First-principles data

crystal  space group  theory  density of states within about 0.2 eV of the Fermi level [states/eV per atom]
tetragonal Y<sub>2</sub>Ni<sub>3</sub>ZnGe<sub>4</sub>  P-4m2, No. 115  PBEsol  0.367